ordered Sn0.75Ge0.25 (P-4m2) by MACE-MPA-0 (machine-learned potential) → enthalpy of mixing ΔH_mix with respect to pure Fd-3m germanium and Fd-3m tin 40.49 meV atom⁻¹
ordered Sn0.5Ge0.5 (I-4m2) by PBE → enthalpy of mixing ΔH_mix with respect to pure Fd-3m germanium and Fd-3m tin 28.38 meV atom⁻¹